DFT results

* Cl2 Cs1 I3 [Amm2]: HSE06 hybrid DFT theoretical band gap 2.6 eV
* GaAsBr [P63/mmc]: r²SCAN+rVV10 density 4.57 g/cm³, cohesive energy 3.08 eV/atom
* BaPbSn4 [P6/mmm]: r2SCAN meta-GGA width of the hyperbolic range of photon energy 0.30 eV, chroma C* 2, lightness L* 86, redness a* -1, yellowness b* -2, least plasma energy over polarisations 3.52 eV
* alpha-quartz silica [P3$_2$21]: at 0 K, r²SCAN largest clamped Pockels coefficient r 0.30 pm/V, largest clamped n³r over the permittivity along the field 0.25 pm/V, clamped n³r in the best direction 1.1 pm/V
* Li1 Na1 S1 [P6$_3$/mmc]: r2SCAN meta-GGA net magnetic moment 0.0 μB per atom
* reedmergnerite (NaSi$_3$BO$_8$): HSE06 hybrid DFT theoretical band gap 7.2 eV
* Na2TlYO4 [P2/m], temperature: 300: Boltzmann equation in PET-MAD (on a structure that the potential relaxed and DFT didn't) mean lattice thermal conductivity at 300 K by the Boltzmann equation in a learned potential 4.00 W/(m K), lattice thermal conductivity in its best direction at 300 K by the Boltzmann equation in a learned potential 5.60 W/(m K), lattice thermal conductivity in its worst direction at 300 K by the Boltzmann equation in a learned potential 2.40 W/(m K), ratio of the best direction's lattice thermal conductivity to the worst's at 300 K by the Boltzmann equation in a learned potential 2.31, mean lattice thermal conductivity with one isotope of each element at 300 K by the Boltzmann equation in a learned potential 4.00 W/(m K), mean width of the phonons, as a share of their frequency, at 300 K by the Boltzmann equation in a learned potential 4.0 %
* Se1 Tl7 [P4/mmm]: r2SCAN meta-GGA formation energy -0.1 eV per atom